Computed values

chalcopyrite lithium gallium telluride / DFT-PBE / wavenumber of the lowest-lying optical phonon at the Brillouin zone centre (negative if imaginary) 47.07 cm-1